First-principles data

Compound	Symmetry	Case	Method	Remark	Calculated band gap [eV]
TiNa2TeO6(11-20) surface	#148	5.4 Å film	HISS	-	5.03
Fe-Co-Pd compound Fe2Co3Pd3	#156	(11-20) facet, 6.6 Å film	HSE06	-	0.00
Ba-Al compound Ba4Al	#87	-	HSE06	-	0.00
Mg-Er compound MgEr2	#139	(0 0 1) facet, 6.6 Å film	WC	-	0.00
BaCoTaO5 (barium cobalt tantalum oxide)	#15	-	N12	-	0.00
BaCuZn2	R-3m	(11-20) surface, 6.4 Å film	PBEsol	-	0.00
HfZrCuSi4 (hafnium zirconium copper silicide)	-	slab model of the (001) surface, about 7 Å thick (on the ordered crystal's own axes)	PBEsol	-	0.00
Sr-Ag compound Sr2Ag	#140	-	HSE06	-	0.00
hexagonal cesium trichlorovanadate(II)	-	(10-10) facet, 12.4 Å film	PBEsol	not the ground state	0.00
MgLa2Y	I-4m2	(100) surface, 9.9 Å film	HSE06	-	0.00
CoTiRhSe4	Cm	(010) surface, 5.2 Å film	PBEsol	-	0.00
Ir-Rh compound IrRh3	-	slab model of the (111) surface, about 11 Å thick	PBEsol	-	0.00
Ir-Zn-Ga compound Ir3ZnGa2	#123	-	PBEsol	-	0.00
Mg-Zr compound MgZr3	#166	-	PBEsol	-	0.00
Nb-Rh compound Nb7Rh6	#166	(10-11) facet, 4.4 Å film	r2SCAN	-	0.00
Pt-Ni-Zn compound Pt2NiZn	#139	(1 0 0) facet, 9.7 Å film	HSE06	-	0.00
Ti-Ni compound Ti2Ni	-	slab model of the (101) surface, about 14 Å thick ({310} on the underlying cubic axes), with Zr for the outermost Ti	HSE06	-	0.00
Pt-Cu compound PtCu8	#139	(0 0 1) facet, 5.4 Å film	HSE06	-	0.00
Ca2Pd6As3 (calcium palladium arsenide)	#189	-	HSEsol	-	0.00
MgNiO3 (magnesium nickel oxide)	#62	(1 0 0) facet, 10.2 Å film	r2SCAN-L	doubtful: the gap is so narrow that the bands may be crossed or inverted	0.06
CoMn2S3O3	#8	-	rVV10	-	0.00
GaAlCu2Ag2Ti2	#115	-	r2SCAN	-	0.00
Ba5AgZn4	P4/mmm	(110) surface, 8.5 Å film	HISS	-	0.00
La4H3FCl8	#44	-	HSE06+D3	-	5.57